compound, space group, case, theory, result
In₄NP₂Sb, Pmm2, -, v2-sregTM, DOS within ~0.2 eV of EF 0.120 states/eV per atom
BaLaMn₂S₅, P4/mmm, (001) in-plane biaxial strain of -1.5%, vdW-DF-cx, DOS within ~0.2 eV of EF 0.435 states/eV per atom; spin polarisation near the Fermi level -17.00 %; maximum site-projected spin moment 3.660 μ_B
Sc₄PdAg₃, P4/mmm, -, rev-vdW-DF2, DOS within ~0.2 eV of EF 0.847 states/eV per atom
Zr₂In₂C, R3̄m, -, HSEsol, DOS within ~0.2 eV of EF 0.345 states/eV per atom
Sc4FePd2Zn, R-3m, -, r2SCAN, DOS within ~0.2 eV of EF 0.561 states/eV per atom; Voigt–Reuss–Hill shear modulus 45.88 GPa; VRH Young's modulus 120.8 GPa; elastic constant C11 171.5 GPa; elastic constant C12 85.32 GPa; elastic constant C13 76.44 GPa
Hf4TiBN4, I4/m, -, LDA, DOS within ~0.2 eV of EF 0.289 states/eV per atom
TaCu₅, C2/m, -, r2SCAN+rVV10, DOS within ~0.2 eV of EF 0.356 states/eV per atom
Ta₅Pb, Cmmm, -, r2SCAN+SOC, DOS within ~0.2 eV of EF 0.641 states/eV per atom
CrFePt6, P4/mmm, +1.6% biaxial strain in the (110) plane, v2-sregTM, DOS within ~0.2 eV of EF 1.077 states/eV per atom; spin polarisation near the Fermi level 28.37 %; maximum site-projected spin moment 3.363 μ_B
RuO2, P42/mnm, +4.5% shear strain between [100] and [001], LDA (VWN), DOS within ~0.2 eV of EF 0.595 states/eV per atom
VGa₂, P6₂22, -, AM05, DOS within ~0.2 eV of EF 0.883 states/eV per atom
Hf₂Zn₃Al₃, Pmmm, -, LDA, DOS within ~0.2 eV of EF 0.273 states/eV per atom